Relaxed structures from a DFT study of these cases:
- tricarbonyl(trimethylenemethane)ruthenium adsorbed on a full inhibitor layer of diethyl disulfide (bound by Et2S2 → 2 C2H5S*; 2.8 per nm²) on bare TiN(100)
- the reaction Ru(tmm)(CO)3 → Ru(tmm)(CO)2* + CO* (Ru(tmm)(CO)3 = tricarbonyl(trimethylenemethane)ruthenium) at a full inhibitor layer of diethyl disulfide (bound by Et2S2 → 2 C2H5S*; 2.8 per nm²) on bare TiN(100)
- the reaction [C2H5S]* + Ru(tmm)(CO)3 → [C2H5S]Ru(tmm)(CO)2* + CO (Ru(tmm)(CO)3 = tricarbonyl(trimethylenemethane)ruthenium) at a full inhibitor layer of diethyl disulfide (bound by Et2S2 → 2 C2H5S*; 2.8 per nm²) on bare TiN(100)
- tricarbonyl(trimethylenemethane)ruthenium adsorbed on a full inhibitor layer of diethyl disulfide (bound by Et2S2 → 2 C2H5S*; 2.8 per nm²), less one molecule per cell, on bare TiN(100)
- the reaction [C2H5S]* + Ru(tmm)(CO)3 → [C2H5S]Ru(tmm)(CO)2* + CO (Ru(tmm)(CO)3 = tricarbonyl(trimethylenemethane)ruthenium) at a full inhibitor layer of diethyl disulfide (bound by Et2S2 → 2 C2H5S*; 2.8 per nm²), less one molecule per cell, on bare TiN(100)
- the reaction Ru(tmm)(CO)3 → Ru(tmm)(CO)2* + CO* (Ru(tmm)(CO)3 = tricarbonyl(trimethylenemethane)ruthenium) at a full inhibitor layer of diethyl disulfide (bound by Et2S2 → 2 C2H5S*; 2.8 per nm²), less one molecule per cell, on bare TiN(100)

They can include metastable forms and reference structures, such as a clean host or a free molecule. Learned potentials proposed many of the starting structures, and made any amorphous part.

A slab (C23H46N80O3RuS8Ti80), relaxed in r2SCAN+rVV10 with the first 80 atoms held:
241
Lattice="13.3585 0 0 0 13.3585 0 0 0 30" pbc="T T F"
N 0 0 6
N 6.679 0 6
Ti 4.676 0.668 6
Ti 11.355 0.668 6
N 2.672 1.336 6
N 9.351 1.336 6
Ti 0.668 2.004 6
Ti 7.347 2.004 6
N 5.343 2.672 6
N 12.023 2.672 6
Ti 3.34 3.34 6
Ti 10.019 3.34 6
N 1.336 4.008 6
N 8.015 4.008 6
Ti 6.011 4.676 6
Ti 12.691 4.676 6
N 4.008 5.343 6
N 10.687 5.343 6
Ti 2.004 6.011 6
Ti 8.683 6.011 6
N 0 6.679 6
N 6.679 6.679 6
Ti 4.676 7.347 6
Ti 11.355 7.347 6
N 2.672 8.015 6
N 9.351 8.015 6
Ti 0.668 8.683 6
Ti 7.347 8.683 6
N 5.343 9.351 6
N 12.023 9.351 6
Ti 3.34 10.019 6
Ti 10.019 10.019 6
N 1.336 10.687 6
N 8.015 10.687 6
Ti 6.011 11.355 6
Ti 12.691 11.355 6
N 4.008 12.023 6
N 10.687 12.023 6
Ti 2.004 12.691 6
Ti 8.683 12.691 6
Ti 0 0 8.112
Ti 6.679 0 8.112
N 4.676 0.668 8.112
N 11.355 0.668 8.112
Ti 2.672 1.336 8.112
Ti 9.351 1.336 8.112
N 0.668 2.004 8.112
N 7.347 2.004 8.112
Ti 5.343 2.672 8.112
Ti 12.023 2.672 8.112
N 3.34 3.34 8.112
N 10.019 3.34 8.112
Ti 1.336 4.008 8.112
Ti 8.015 4.008 8.112
N 6.011 4.676 8.112
N 12.691 4.676 8.112
Ti 4.008 5.343 8.112
Ti 10.687 5.343 8.112
N 2.004 6.011 8.112
N 8.683 6.011 8.112
Ti 0 6.679 8.112
Ti 6.679 6.679 8.112
N 4.676 7.347 8.112
N 11.355 7.347 8.112
Ti 2.672 8.015 8.112
Ti 9.351 8.015 8.112
N 0.668 8.683 8.112
N 7.347 8.683 8.112
Ti 5.343 9.351 8.112
Ti 12.023 9.351 8.112
N 3.34 10.019 8.112
N 10.019 10.019 8.112
Ti 1.336 10.687 8.112
Ti 8.015 10.687 8.112
N 6.011 11.355 8.112
N 12.691 11.355 8.112
Ti 4.008 12.023 8.112
Ti 10.687 12.023 8.112
N 2.004 12.691 8.112
N 8.683 12.691 8.112
Ti 4.654 0.672 10.212
Ti 11.335 0.692 10.242
N 2.67 1.343 10.248
Ti 0.669 2.002 10.234
Ti 7.377 1.977 10.213
N 5.352 2.684 10.248
N 12.03 2.669 10.205
Ti 3.332 3.35 10.234
Ti 6.039 4.719 10.24
Ti 2.031 6.022 10.234
N 13.349 6.674 10.246
Ti 4.678 7.332 10.223
Ti 11.306 7.359 10.236
Ti 7.38 8.615 10.23
Ti 0.651 8.698 10.215
N 5.351 9.348 10.233
Ti 3.318 10.03 10.226
Ti 10.024 10.011 10.212
N 8.013 10.684 10.238
Ti 12.685 11.344 10.246
Ti 6.001 11.383 10.184
Ti 8.7 12.731 10.218
N 6.673 0.002 10.251
N 9.356 1.334 10.274
Ti 10.029 3.304 10.258
N 1.337 4.012 10.258
N 8.023 3.997 10.266
Ti 12.682 4.644 10.263
N 4.02 5.343 10.261
N 10.685 5.331 10.267
Ti 8.68 6.008 10.261
N 6.685 6.676 10.293
N 2.667 8.025 10.265
N 9.347 8.008 10.294
N 12.012 9.35 10.253
N 1.333 10.692 10.282
N 4.009 12.028 10.259
N 10.687 12.026 10.257
Ti 2.027 12.695 10.255
N 0.001 13.352 10.255
N 7.325 1.946 12.245
Ti 5.321 2.678 12.225
Ti 0.005 6.664 12.227
Ti 5.335 9.355 12.199
Ti 8.009 10.687 12.201
N 6.031 11.306 12.198
N 4.656 0.723 12.268
N 11.37 0.655 12.254
N 0.675 1.982 12.27
Ti 12.037 2.657 12.343
N 10.034 3.323 12.31
Ti 1.363 4.008 12.281
N 6.061 4.635 12.311
Ti 10.705 5.348 12.315
N 8.698 5.959 12.319
N 11.351 7.307 12.311
N 4.666 7.41 12.274
N 0.597 8.663 12.263
N 7.334 8.718 12.334
N 3.41 10.058 12.274
N 9.963 10.059 12.251
Ti 4.039 12.069 12.341
N 8.626 12.69 12.309
Ti 0.04 13.321 12.252
Ti 2.662 1.365 12.438
N 3.368 3.371 12.351
Ti 8.05 3.93 12.362
N 12.714 4.697 12.373
Ti 4.014 5.386 12.373
N 2.008 6.028 12.376
Ti 2.621 8.038 12.383
Ti 11.987 9.374 12.361
Ti 1.367 10.647 12.382
N 12.69 11.357 12.395
Ti 10.687 12.085 12.373
N 2.021 12.686 12.419
Ti 6.66 13.337 12.364
Ti 9.344 1.297 12.738
Ti 6.675 6.647 12.69
Ti 9.365 8.035 12.671
C 12.193 2.531 14.421
S 1.904 9.122 14.548
S 5.712 12.38 14.526
S 8.107 2.561 14.581
O 10.746 5.404 14.572
S 4.944 6.14 14.576
S 10.812 9.244 14.562
S 10.395 13.239 14.606
H 0.504 0.395 14.729
S 8.119 7.137 14.677
S 2.392 1.914 14.802
H 4.249 8.902 15.003
H 7.267 9.372 14.999
H 5.728 3.921 15.097
H 2.589 12.317 15.087
H 12.446 7.625 15.277
H 3.696 10.543 15.344
H 8.869 11.501 15.278
C 1.283 0.629 15.475
C 11.424 5.144 15.486
O 1.69 5.73 15.455
C 3.446 9.489 15.461
O 12.336 2.496 15.573
C 7.343 8.484 15.636
H 4.473 0.712 15.713
C 5.512 4.813 15.69
C 9.156 12.467 15.701
H 8.272 13.107 15.7
H 6.206 1.008 15.761
H 6.325 8.147 15.849
C 11.688 8.223 15.79
C 5.442 0.234 15.866
C 0.778 5.175 15.878
C 1.99 12.72 15.905
H 9.945 2.681 16.137
C 8.926 3.068 16.132
H 8.973 4.159 16.144
H 6.464 5.151 16.111
H 10.96 7.54 16.235
H 1.263 11.957 16.2
H 0.75 1.076 16.315
H 3.573 4.117 16.351
H 12.971 9.855 16.386
Ru 12.618 4.462 16.735
H 9.091 9.179 16.709
H 2.654 12.914 16.748
C 4.493 4.515 16.777
C 12.338 9.098 16.849
C 8.09 8.799 16.919
C 3.317 9.109 16.925
H 3.087 8.047 17.028
H 10.615 11.652 17.063
C 9.731 12.29 17.094
C 5.533 12.918 17.225
H 8.103 1.455 17.328
C 8.14 2.546 17.326
H 7.112 2.912 17.305
H 4.255 5.414 17.349
H 4.793 12.119 17.322
H 2.521 9.68 17.408
H 6.519 12.473 17.38
H 4.892 3.765 17.466
H 12.967 8.491 17.504
H 4.254 9.313 17.453
H 7.547 9.566 17.48
H 11.582 9.597 17.459
H 10.024 13.252 17.522
H 8.178 7.913 17.551
H 8.996 11.827 17.758
H 5.356 0.286 18.024
H 8.597 2.871 18.263
C 12.681 5.786 18.421
H 11.183 2.75 18.506
C 0.369 3.628 18.506
C 11.31 3.827 18.465
H 11.807 6.42 18.517
H 0.313 2.546 18.552
H 10.416 4.428 18.576
H 0.275 6.284 18.562
H 1.348 4.066 18.657
C 12.567 4.395 18.807

A slab (C23H46N80O3RuS8Ti80), relaxed in r2SCAN+rVV10 with the first 80 atoms held:
241
Lattice="13.3585 0 0 0 13.3585 0 0 0 30" pbc="T T F"
N 0 0 6
N 6.679 0 6
Ti 4.676 0.668 6
Ti 11.355 0.668 6
N 2.672 1.336 6
N 9.351 1.336 6
Ti 0.668 2.004 6
Ti 7.347 2.004 6
N 5.343 2.672 6
N 12.023 2.672 6
Ti 3.34 3.34 6
Ti 10.019 3.34 6
N 1.336 4.008 6
N 8.015 4.008 6
Ti 6.011 4.676 6
Ti 12.691 4.676 6
N 4.008 5.343 6
N 10.687 5.343 6
Ti 2.004 6.011 6
Ti 8.683 6.011 6
N 0 6.679 6
N 6.679 6.679 6
Ti 4.676 7.347 6
Ti 11.355 7.347 6
N 2.672 8.015 6
N 9.351 8.015 6
Ti 0.668 8.683 6
Ti 7.347 8.683 6
N 5.343 9.351 6
N 12.023 9.351 6
Ti 3.34 10.019 6
Ti 10.019 10.019 6
N 1.336 10.687 6
N 8.015 10.687 6
Ti 6.011 11.355 6
Ti 12.691 11.355 6
N 4.008 12.023 6
N 10.687 12.023 6
Ti 2.004 12.691 6
Ti 8.683 12.691 6
Ti 0 0 8.112
Ti 6.679 0 8.112
N 4.676 0.668 8.112
N 11.355 0.668 8.112
Ti 2.672 1.336 8.112
Ti 9.351 1.336 8.112
N 0.668 2.004 8.112
N 7.347 2.004 8.112
Ti 5.343 2.672 8.112
Ti 12.023 2.672 8.112
N 3.34 3.34 8.112
N 10.019 3.34 8.112
Ti 1.336 4.008 8.112
Ti 8.015 4.008 8.112
N 6.011 4.676 8.112
N 12.691 4.676 8.112
Ti 4.008 5.343 8.112
Ti 10.687 5.343 8.112
N 2.004 6.011 8.112
N 8.683 6.011 8.112
Ti 0 6.679 8.112
Ti 6.679 6.679 8.112
N 4.676 7.347 8.112
N 11.355 7.347 8.112
Ti 2.672 8.015 8.112
Ti 9.351 8.015 8.112
N 0.668 8.683 8.112
N 7.347 8.683 8.112
Ti 5.343 9.351 8.112
Ti 12.023 9.351 8.112
N 3.34 10.019 8.112
N 10.019 10.019 8.112
Ti 1.336 10.687 8.112
Ti 8.015 10.687 8.112
N 6.011 11.355 8.112
N 12.691 11.355 8.112
Ti 4.008 12.023 8.112
Ti 10.687 12.023 8.112
N 2.004 12.691 8.112
N 8.683 12.691 8.112
Ti 4.646 0.665 10.221
Ti 11.314 0.659 10.21
Ti 0.69 2.003 10.19
Ti 7.37 1.972 10.226
N 5.349 2.678 10.244
N 12.025 2.672 10.222
Ti 9.988 3.302 10.207
Ti 3.331 3.379 10.227
Ti 6.043 4.7 10.236
Ti 12.733 4.687 10.227
N 10.697 5.335 10.242
Ti 2.019 6.004 10.231
Ti 8.683 6.02 10.236
Ti 4.692 7.327 10.236
Ti 11.333 7.371 10.23
N 2.673 8.02 10.25
Ti 7.384 8.643 10.226
Ti 3.308 10.048 10.236
Ti 10.028 10.013 10.223
N 8.011 10.689 10.238
Ti 12.692 11.327 10.231
Ti 5.988 11.37 10.206
Ti 8.68 12.732 10.221
N 13.353 13.35 10.239
N 6.66 -0.001 10.258
N 2.667 1.343 10.268
N 9.347 1.332 10.282
N 1.344 4.008 10.253
N 8.019 3.998 10.256
N 4.027 5.349 10.256
N 0.002 6.688 10.254
N 6.692 6.68 10.28
N 9.358 8.013 10.272
Ti 0.651 8.697 10.259
N 5.341 9.347 10.253
N 12.017 9.348 10.268
N 1.326 10.688 10.267
N 4.003 12.028 10.276
N 10.678 12.021 10.259
Ti 2.016 12.669 10.254
N 0.611 1.97 12.216
Ti 5.327 2.68 12.221
Ti 12.036 2.669 12.195
Ti 10.706 5.334 12.214
Ti 5.316 9.344 12.241
Ti 8.005 10.677 12.205
N 6.02 11.3 12.247
Ti 0.007 13.328 12.221
N 4.624 0.737 12.271
N 11.379 0.703 12.266
N 7.31 1.954 12.311
N 10.078 3.326 12.267
N 3.392 3.365 12.296
N 6.057 4.664 12.347
N 2.027 6.004 12.329
N 8.739 5.963 12.295
Ti 0.017 6.65 12.312
N 11.351 7.291 12.314
N 4.689 7.377 12.346
Ti 2.661 8.018 12.251
N 7.358 8.731 12.3
N 3.348 10.026 12.348
N 9.973 10.058 12.269
N 12.653 11.367 12.324
N 8.617 12.691 12.302
Ti 2.62 1.383 12.354
Ti 8.027 3.943 12.36
Ti 1.375 4 12.358
N 12.702 4.654 12.372
Ti 4.051 5.376 12.401
Ti 6.752 6.69 12.406
N 0.659 8.673 12.363
Ti 11.996 9.35 12.375
Ti 4.026 12.067 12.37
Ti 10.677 12.082 12.372
N 1.997 12.713 12.421
Ti 6.651 13.335 12.371
Ti 1.348 10.686 12.531
Ti 9.346 1.325 12.684
Ti 9.383 8.029 12.713
H 12.86 2.337 14.508
O 0.267 6.541 14.516
S 1.868 2.854 14.579
S 8.448 2.882 14.597
S 8.041 7.125 14.62
S 10.764 9.142 14.578
S 5.596 12.597 14.553
S 10.381 13.22 14.588
H 5.582 3.579 14.742
H 10.627 3.884 14.761
H 4.34 1.248 14.934
S 4.489 5.647 14.866
H 6.755 9.134 14.927
S 1.078 10.525 14.875
H 8.319 12.042 14.944
C 1.309 6.627 15.06
O 4.284 9.227 15.098
C 0.252 2.446 15.31
H 6.044 1.431 15.379
H 11.415 6.98 15.416
H 2.202 12.601 15.396
H 0.39 0.3 15.523
C 5.176 0.77 15.453
C 9.778 3.793 15.454
C 3.599 8.381 15.489
C 5.025 4.054 15.56
H 9.393 4.8 15.639
C 7.438 8.567 15.565
C 9.16 12.311 15.592
H 4.146 3.446 15.776
C 11.425 7.991 15.828
H 8.306 9.202 15.759
H 3.212 11.211 15.757
C 2.196 11.6 15.837
H 13.31 3.319 15.895
H 9.662 11.388 15.89
H 12.465 8.286 15.981
C 0.266 1.186 16.151
Ru 2.763 6.819 16.156
H 8.169 0.655 16.49
H 10.589 2.115 16.546
H 6.757 4.892 16.547
H 5.932 7.465 16.649
H 12.681 1.069 16.689
C 10.212 3.119 16.743
C 5.951 4.185 16.755
C 8.664 13.09 16.795
C 4.822 0.526 16.908
H 1.084 1.21 16.873
C 6.752 8.153 16.851
H 6.402 3.215 16.979
H 9.63 7.677 16.995
H 3.993 13.184 16.992
C 10.644 8.053 17.129
H 11.001 3.702 17.227
C 1.726 11.624 17.282
H 4.525 1.464 17.386
H 9.375 3.037 17.438
H 6.346 9.034 17.357
H 0.695 11.975 17.352
H 7.947 12.481 17.352
H 5.67 0.115 17.456
H 1.166 4.867 17.498
H 7.449 7.659 17.531
H 10.59 9.074 17.51
H 9.486 13.348 17.465
H 5.414 4.517 17.643
C 2.195 5.196 17.584
H 2.938 4.411 17.655
H 1.763 10.62 17.706
H 0.466 7.223 17.752
H 11.131 7.434 17.888
C 1.511 7.491 17.853
H 2.353 12.275 17.897
C 2.458 6.467 18.185
C 3.815 6.899 18.173
H 1.707 8.507 18.171
H 4.608 6.175 18.293
H 4.039 7.91 18.494
O 11.576 10.097 21.694
C 12.073 10.522 22.611

A slab (C22H46N80O2RuS8Ti80), relaxed in r2SCAN+rVV10 with the first 80 atoms held:
239
Lattice="13.3585 0 0 0 13.3585 0 0 0 30" pbc="T T F"
N 0 0 6
N 6.679 0 6
Ti 4.676 0.668 6
Ti 11.355 0.668 6
N 2.672 1.336 6
N 9.351 1.336 6
Ti 0.668 2.004 6
Ti 7.347 2.004 6
N 5.343 2.672 6
N 12.023 2.672 6
Ti 3.34 3.34 6
Ti 10.019 3.34 6
N 1.336 4.008 6
N 8.015 4.008 6
Ti 6.011 4.676 6
Ti 12.691 4.676 6
N 4.008 5.343 6
N 10.687 5.343 6
Ti 2.004 6.011 6
Ti 8.683 6.011 6
N 0 6.679 6
N 6.679 6.679 6
Ti 4.676 7.347 6
Ti 11.355 7.347 6
N 2.672 8.015 6
N 9.351 8.015 6
Ti 0.668 8.683 6
Ti 7.347 8.683 6
N 5.343 9.351 6
N 12.023 9.351 6
Ti 3.34 10.019 6
Ti 10.019 10.019 6
N 1.336 10.687 6
N 8.015 10.687 6
Ti 6.011 11.355 6
Ti 12.691 11.355 6
N 4.008 12.023 6
N 10.687 12.023 6
Ti 2.004 12.691 6
Ti 8.683 12.691 6
Ti 0 0 8.112
Ti 6.679 0 8.112
N 4.676 0.668 8.112
N 11.355 0.668 8.112
Ti 2.672 1.336 8.112
Ti 9.351 1.336 8.112
N 0.668 2.004 8.112
N 7.347 2.004 8.112
Ti 5.343 2.672 8.112
Ti 12.023 2.672 8.112
N 3.34 3.34 8.112
N 10.019 3.34 8.112
Ti 1.336 4.008 8.112
Ti 8.015 4.008 8.112
N 6.011 4.676 8.112
N 12.691 4.676 8.112
Ti 4.008 5.343 8.112
Ti 10.687 5.343 8.112
N 2.004 6.011 8.112
N 8.683 6.011 8.112
Ti 0 6.679 8.112
Ti 6.679 6.679 8.112
N 4.676 7.347 8.112
N 11.355 7.347 8.112
Ti 2.672 8.015 8.112
Ti 9.351 8.015 8.112
N 0.668 8.683 8.112
N 7.347 8.683 8.112
Ti 5.343 9.351 8.112
Ti 12.023 9.351 8.112
N 3.34 10.019 8.112
N 10.019 10.019 8.112
Ti 1.336 10.687 8.112
Ti 8.015 10.687 8.112
N 6.011 11.355 8.112
N 12.691 11.355 8.112
Ti 4.008 12.023 8.112
Ti 10.687 12.023 8.112
N 2.004 12.691 8.112
N 8.683 12.691 8.112
Ti 4.647 0.665 10.221
Ti 11.314 0.659 10.21
Ti 0.69 2.003 10.191
Ti 7.37 1.972 10.226
N 5.349 2.679 10.244
N 12.025 2.671 10.222
Ti 9.988 3.302 10.207
Ti 3.331 3.378 10.227
Ti 6.043 4.701 10.235
Ti 12.733 4.687 10.227
N 10.697 5.335 10.242
Ti 2.018 6.003 10.231
Ti 8.683 6.021 10.236
Ti 4.692 7.328 10.236
Ti 11.334 7.371 10.229
N 2.673 8.02 10.249
Ti 7.383 8.644 10.227
Ti 3.308 10.048 10.236
Ti 10.028 10.013 10.223
N 8.011 10.689 10.239
Ti 12.691 11.327 10.231
Ti 5.988 11.368 10.207
Ti 8.68 12.731 10.222
N 13.353 13.35 10.239
N 6.66 -0.001 10.257
N 2.667 1.343 10.267
N 9.346 1.332 10.282
N 1.343 4.008 10.253
N 8.019 3.998 10.256
N 4.026 5.349 10.256
N 0.002 6.688 10.254
N 6.692 6.681 10.281
N 9.358 8.013 10.273
Ti 0.651 8.697 10.258
N 5.341 9.347 10.253
N 12.017 9.348 10.268
N 1.326 10.688 10.267
N 4.004 12.028 10.276
N 10.678 12.021 10.259
Ti 2.016 12.669 10.254
N 0.611 1.97 12.217
Ti 5.327 2.68 12.22
Ti 12.036 2.67 12.195
Ti 10.706 5.335 12.214
Ti 5.315 9.343 12.244
Ti 8.004 10.677 12.206
N 6.02 11.3 12.248
Ti 0.007 13.329 12.221
N 4.624 0.737 12.27
N 11.379 0.703 12.266
N 7.31 1.954 12.311
N 10.078 3.326 12.266
N 3.392 3.366 12.297
N 6.057 4.664 12.346
N 2.027 6.003 12.327
N 8.739 5.963 12.295
Ti 0.017 6.649 12.311
N 11.351 7.291 12.314
N 4.688 7.377 12.344
Ti 2.66 8.019 12.251
N 7.357 8.732 12.302
N 3.347 10.027 12.347
N 9.973 10.059 12.269
N 12.653 11.367 12.323
N 8.617 12.691 12.302
Ti 2.621 1.383 12.354
Ti 8.028 3.943 12.36
Ti 1.375 3.999 12.358
N 12.701 4.654 12.373
Ti 4.051 5.376 12.399
Ti 6.752 6.69 12.408
N 0.659 8.673 12.363
Ti 11.998 9.351 12.375
Ti 4.026 12.066 12.37
Ti 10.677 12.081 12.371
N 1.997 12.714 12.421
Ti 6.65 13.335 12.371
Ti 1.347 10.688 12.531
Ti 9.346 1.325 12.684
Ti 9.384 8.029 12.711
H 12.863 2.335 14.51
O 0.276 6.544 14.517
S 1.869 2.857 14.58
S 8.449 2.883 14.596
S 8.049 7.126 14.62
S 10.769 9.144 14.578
S 5.596 12.601 14.554
S 10.382 13.22 14.589
H 5.585 3.579 14.744
H 10.627 3.885 14.76
H 4.347 1.258 14.926
S 4.5 5.651 14.861
H 6.781 9.145 14.93
S 1.08 10.524 14.876
H 8.324 12.033 14.943
C 1.321 6.64 15.052
O 4.318 9.225 15.058
C 0.255 2.447 15.312
H 6.051 1.433 15.38
H 11.42 6.983 15.414
H 2.213 12.595 15.396
H 0.401 0.302 15.525
C 5.179 0.777 15.45
C 9.779 3.792 15.454
C 3.628 8.389 15.463
C 5.03 4.058 15.561
H 9.393 4.798 15.643
C 7.456 8.57 15.569
C 9.161 12.309 15.591
H 4.148 3.453 15.777
C 11.433 7.993 15.827
H 8.329 9.196 15.767
H 3.214 11.201 15.767
C 2.2 11.596 15.84
H 13.311 3.32 15.896
H 9.667 11.39 15.895
H 12.474 8.287 15.975
Ru 2.78 6.838 16.141
C 0.272 1.187 16.153
H 8.16 0.653 16.48
H 10.594 2.111 16.539
H 6.763 4.895 16.546
H 5.938 7.476 16.643
H 12.689 1.066 16.691
C 10.215 3.114 16.74
C 5.956 4.189 16.755
C 8.656 13.09 16.79
C 4.816 0.537 16.904
H 1.091 1.214 16.874
C 6.762 8.156 16.851
H 6.406 3.218 16.981
H 9.642 7.683 17
H 3.978 13.205 16.985
C 10.657 8.057 17.13
H 11.004 3.696 17.226
C 1.724 11.629 17.284
H 0.697 11.992 17.348
H 7.938 12.48 17.345
H 4.528 1.478 17.38
H 9.379 3.028 17.436
H 6.361 9.038 17.358
H 5.658 0.117 17.456
H 1.172 4.896 17.484
H 7.453 7.655 17.532
H 10.606 9.079 17.511
H 9.474 13.352 17.464
H 2.941 4.431 17.645
H 5.42 4.523 17.643
C 2.203 5.22 17.57
H 0.482 7.255 17.734
H 1.748 10.627 17.711
C 1.529 7.518 17.835
H 11.147 7.439 17.888
H 2.356 12.275 17.899
C 2.47 6.491 18.171
C 3.829 6.916 18.161
H 1.73 8.533 18.152
H 4.618 6.188 18.282
H 4.058 7.926 18.48
